Calculations on the gas-phase reaction AlBr3(py) → AlBr3 + pyridine (py: pyridine) with ωB97M(2)//PBE0-D3(BJ) (remark: this method missed its lab check) yield a BDE at 298 K of 167.8 kJ mol⁻¹.
Calculations on the gas-phase reaction TiCp2Cl2 → TiCpCl2 + Cp with CCSD(T)//PBE0-D3(BJ) (remark: not checked against measurements) yield a BDE at 298 K of 258.6 kJ mol⁻¹.
Calculations on the gas-phase reaction Co(Me-amd)2 → Co(Me-amd) + Me-amd (Me-amd: N,N'-dimethylacetamidinato) with ωB97M(2)//PBE0-D3(BJ) (remark: not checked against measurements; a ground state's spin is unsure) yield a BDE at 298 K of 389.3 kJ mol⁻¹.
Calculations on the gas-phase reaction BiCl2(SH) → BiCl2 + SH with CCSD(T)//PBE0-D3(BJ) (remark: not checked against measurements) yield a BDE at 298 K of 220.8 kJ mol⁻¹.
With PBE0-D3(BJ), we obtain for the gas-phase reaction Fe(CO)4(PEt3) → Fe(CO)4 + PEt3 (remark: this method missed its lab check; a ground state's spin is unsure) a BDE at 298 K of 213.8 kJ mol⁻¹ and an entropy of reaction, ΔS$_{rxn}$ (T = 298 K, P = 1 bar) of 226 J/(mol K).
Calculations on the gas-phase reaction Mo(EtCp)2H2 → Mo(EtCp)2H + H with ωB97M-V//PBE0-D3(BJ) (remark: not checked against measurements) yield a BDE at 298 K of 274.9 kJ mol⁻¹, a Δ$_r$G (298 K, 1 bar) of 238 kJ mol⁻¹, a Δ$_r$G (500 K, 1 bar) of 213 kJ mol⁻¹ and a Δ$_r$G (700 K, 1 bar) of 187 kJ mol⁻¹.
With PBE0-D3(BJ), we obtain for the gas-phase reaction Pd(triaz)2 → Pd(triaz) + triaz (triaz: 1,3-diisopropyltriazenido) (remark: not checked against measurements) a BDE at 298 K of 306.3 kJ mol⁻¹ and an entropy of reaction, ΔS$_{rxn}$ (T = 298 K, P = 1 bar) of 243 J/(mol K).
With r²SCAN-D4//PBE0-D3(BJ), we obtain for the gas-phase reaction SOCl2 → SOCl + Cl (remark: not checked against measurements) a BDE at 298 K of 221.7 kJ mol⁻¹.
Calculations on the gas-phase reaction SnMe3(NMe2) → SnMe2(NMe2) + Me with r²SCAN-D4//PBE0-D3(BJ) yield a BDE at 298 K of 240.7 kJ mol⁻¹.
Calculations on the gas-phase reaction ZnCp2 → ZnCp + Cp with PBE0-D3(BJ) (remark: not checked against measurements) yield a BDE at 298 K of 241.8 kJ mol⁻¹ and an entropy of reaction, ΔS$_{rxn}$ (T = 298 K, P = 1 bar) of 165 J/(mol K).
Calculations on the gas-phase reaction Ta(NMe2) → Ta + NMe2 with ωB97M(2)//PBE0-D3(BJ) (remark: not checked against measurements; spin-orbit coupling is treated only roughly) yield a BDE at 298 K of 313.9 kJ mol⁻¹.
Calculations on the gas-phase reaction AlMeCl2(PH3) → AlMeCl2 + PH3 with PBE0-D3(BJ) (remark: this method missed its lab check) yield a BDE at 298 K of 68.0 kJ mol⁻¹ and an entropy of reaction, ΔS$_{rxn}$ (T = 298 K, P = 1 bar) of 136 J/(mol K).
With ωB97M(2)//PBE0-D3(BJ), we obtain for the gas-phase reaction Ga(NMe2)2(OH) → Ga(NMe2)2 + OH (remark: not checked against measurements) a BDE at 298 K of 441.3 kJ mol⁻¹.
Calculations on the gas-phase reaction GeF4(C2H4) → GeF4 + C2H4 with CCSD(T)//PBE0-D3(BJ) (remark: not checked against measurements; a ligand is only loosely held) yield a BDE at 298 K of 7.5 kJ mol⁻¹.
With r²SCAN-D4//PBE0-D3(BJ), we obtain for the gas-phase reaction B(NMe2)(OH)2 → B(NMe2)(OH) + OH (remark: not checked against measurements) a BDE at 298 K of 571.0 kJ mol⁻¹.
Calculations on the gas-phase reaction InBr3(thf) → InBr3 + THF (thf: tetrahydrofuran) with CCSD(T)//PBE0-D3(BJ) yield a BDE at 298 K of 108.5 kJ mol⁻¹.